Computed values

1. dissociative electron attachment to gas-phase HfCl(OH)3 forming OH⁻ and HfCl(OH)2: ωB97M-V//ωB97X-D3(BJ) (remark: not checked against measurements) thermochemical reaction threshold ΔE(0 K) 4.01 eV
2. the gas-phase dissociative ionization e⁻ + InMe2I → InMeI + CH3⁺ + 2 e⁻: CCSD(T)//ωB97X-D3(BJ) (remark: not checked against measurements) thermochemical reaction threshold ΔE(0 K) 12.44 eV
3. gas-phase dissociative ionization e⁻ + ScCl2(SMe) → ScCl2 + SMe⁺ + 2 e⁻: B2GP-PLYP-D3(BJ)//ωB97X-D3(BJ) (remark: not checked against measurements) thermochemical reaction threshold ΔE(0 K) 13.01 eV
4. the gas-phase dissociative electron attachment e⁻ + SiCl(OH)2 → Si(OH)2 + Cl⁻: ωB97M-V//ωB97X-D3(BJ) (remark: not checked against measurements) thermochemical reaction threshold ΔE(0 K) -1.01 eV
5. the gas-phase dissociative ionization e⁻ + WF2Cl2 → WF2Cl⁺ + Cl + 2 e⁻: CCSD(T)//ωB97X-D3(BJ) (remark: not checked against measurements; a ground state's spin is unsure) thermochemical reaction threshold ΔE(0 K) 12.04 eV
6. gas-phase ion-pair formation e⁻ + TaCl2(OEt) → TaCl2⁻ + OEt⁺ (rearranged) + e⁻: CCSD(T)//ωB97X-D3(BJ) (remark: not checked against measurements; a ground state's spin is unsure) thermochemical reaction threshold ΔE(0 K) 9.91 eV
7. formation of the CF2Cl⁺/H⁻ ion pair in electron collisions with free CHF2Cl molecules: ωB97M-V//ωB97X-D3(BJ) (remark: not checked against measurements) thermochemical reaction threshold ΔE(0 K) 11.93 eV
8. Zn(NH2)(g) + e⁻ → Zn(g) + NH2⁻(g): PBE0-D3(BJ)//ωB97X-D3(BJ) (remark: not checked against measurements) thermochemical reaction threshold ΔE(0 K) 0.51 eV
9. gas-phase dissociative electron attachment e⁻ + SiPh → Si + Ph⁻: r²SCAN-D4//ωB97X-D3(BJ) (remark: not checked against measurements) thermochemical reaction threshold ΔE(0 K) 2.53 eV
10. dissociative attachment of a free electron to SiHBr (gas phase, products SiBr⁻ and H): B2GP-PLYP-D3(BJ)//ωB97X-D3(BJ) (remark: not checked against measurements) thermochemical reaction threshold ΔE(0 K) 1.69 eV
11. gas-phase dissociative ionization e⁻ + BMe2(StBu) → BMe(StBu) + CH3⁺ + 2 e⁻: r²SCAN-D4//ωB97X-D3(BJ) (remark: not checked against measurements) thermochemical reaction threshold ΔE(0 K) 13.95 eV
12. ion-pair process e⁻ + SiCl3(NH3) → [SiCl3]⁻ + [NH3]⁺ + e⁻ (gas phase): ωB97M-V//ωB97X-D3(BJ) (remark: not checked against measurements) thermochemical reaction threshold ΔE(0 K) 7.43 eV
13. gas-phase ion-pair formation e⁻ + MoCp(CO)2(NO) → MoCp(CO)(NO)⁻ + CO⁺ + e⁻: ωB97M-V//ωB97X-D3(BJ) (remark: not checked against measurements) thermochemical reaction threshold ΔE(0 K) 14.72 eV
14. NH2⁺ + Sn(NH2)2 + 2e⁻ fragmentation channel of gas-phase Sn(NH2)3 under electron impact: r²SCAN-D4//ωB97X-D3(BJ) (remark: not checked against measurements) thermochemical reaction threshold ΔE(0 K) 12.36 eV
15. the gas-phase dissociative electron attachment e⁻ + ZrOF2 → ZrF2 + O⁻: CCSD(T)//ωB97X-D3(BJ) (remark: not checked against measurements; a ground state's spin is unsure) thermochemical reaction threshold ΔE(0 K) 6.21 eV
16. gas-phase ion-pair formation e⁻ + Mg(OEt)2 → Mg(OEt)⁻ + OEt⁺ (rearranged) + e⁻: PBE0-D3(BJ)//ωB97X-D3(BJ) (remark: not checked against measurements) thermochemical reaction threshold ΔE(0 K) 8.93 eV
17. gas-phase electron-impact dissociative ionization CF3CF2CHF2 + e⁻ → F⁺ + CF3CF2CHF + 2e⁻, parent molecule: 1,1,1,2,2,3,3-heptafluoropropane: r²SCAN-D4//ωB97X-D3(BJ) thermochemical reaction threshold ΔE(0 K) 22.34 eV
18. formation of the CH2⁺/H⁻ ion pair in electron collisions with free CH3 molecules: PBE0-D3(BJ)//ωB97X-D3(BJ) (remark: not checked against measurements) thermochemical reaction threshold ΔE(0 K) 14.52 eV
19. the gas-phase dissociative electron attachment e⁻ + ScCl3(AsH3) → ScCl2(AsH3)⁻ + Cl: r²SCAN-D4//ωB97X-D3(BJ) (remark: not checked against measurements; a ground state's spin is unsure) thermochemical reaction threshold ΔE(0 K) 4.29 eV
20. the gas-phase dissociative electron attachment e⁻ + CH2ClBr → CHClBr + H⁻: B2GP-PLYP-D3(BJ)//ωB97X-D3(BJ) (remark: not checked against measurements) thermochemical reaction threshold ΔE(0 K) 3.50 eV
21. gas-phase dissociative ionization e⁻ + AlH(NMe2)2 → Al(NMe2)2⁺ + H + 2 e⁻: CCSD(T)//ωB97X-D3(BJ) (remark: not checked against measurements) thermochemical reaction threshold ΔE(0 K) 9.98 eV
22. gas-phase electron-impact dissociative ionization SnHCl2 + e⁻ → H⁺ + SnCl2 + 2e⁻: CCSD(T)//ωB97X-D3(BJ) (remark: not checked against measurements) thermochemical reaction threshold ΔE(0 K) 14.60 eV
23. the gas-phase dissociative ionization e⁻ + AlH3(PMe3) → AlH2(PMe3)⁺ + H + 2 e⁻: CCSD(T)//ωB97X-D3(BJ) (remark: not checked against measurements) thermochemical reaction threshold ΔE(0 K) 8.86 eV
24. gas-phase dissociative ionization e⁻ + GaMe2(NEtMe) → GaMe2 + NEtMe⁺ (rearranged) + 2 e⁻: B2GP-PLYP-D3(BJ)//ωB97X-D3(BJ) (remark: not checked against measurements) thermochemical reaction threshold ΔE(0 K) 8.63 eV
25. gas-phase DEA reaction CuI2 + e⁻ → CuI + I⁻: B2GP-PLYP-D3(BJ)//ωB97X-D3(BJ) (remark: not checked against measurements; the double hybrid and the other functionals disagree) thermochemical reaction threshold ΔE(0 K) -2.21 eV
26. the gas-phase dissociative ionization e⁻ + AsO2Cl → AsO2 + Cl⁺ + 2 e⁻: PBE0-D3(BJ)//ωB97X-D3(BJ) (remark: not checked against measurements) thermochemical reaction threshold ΔE(0 K) 15.59 eV
27. gas-phase dissociative electron attachment e⁻ + AsH(OMe) → AsH⁻ + OCH3: B2GP-PLYP-D3(BJ)//ωB97X-D3(BJ) (remark: not checked against measurements) thermochemical reaction threshold ΔE(0 K) 1.83 eV
28. gas-phase dissociative ionization e⁻ + SiCl2(OiPr) → SiCl2⁺ + OiPr + 2 e⁻: B2GP-PLYP-D3(BJ)//ωB97X-D3(BJ) (remark: not checked against measurements) thermochemical reaction threshold ΔE(0 K) 12.72 eV
29. gas-phase EI fragmentation NbFCl3 + e⁻ → [NbFCl2]⁺ + Cl + 2e⁻: r²SCAN-D4//ωB97X-D3(BJ) (remark: not checked against measurements) thermochemical reaction threshold ΔE(0 K) 12.23 eV
30. the gas-phase dissociative electron attachment e⁻ + OPh → Ph⁻ + O, parent molecule: phenoxyl radical: CCSD(T)//ωB97X-D3(BJ) (remark: not checked against measurements) thermochemical reaction threshold ΔE(0 K) 4.22 eV
31. gas-phase EI fragmentation InCl(OH2) + e⁻ → [In(OH2)]⁺ + Cl + 2e⁻: B2GP-PLYP-D3(BJ)//ωB97X-D3(BJ) (remark: not checked against measurements) thermochemical reaction threshold ΔE(0 K) 9.60 eV
32. gas-phase dissociative ionization e⁻ + TiCpMe2 → TiMe2⁺ + Cp + 2 e⁻: B2GP-PLYP-D3(BJ)//ωB97X-D3(BJ) (remark: not checked against measurements) thermochemical reaction threshold ΔE(0 K) 10.96 eV